Simulation summary

* BaGa2Se4 (Fddd): r²SCAN+rVV10 magnetic moment 0.00 μB per atom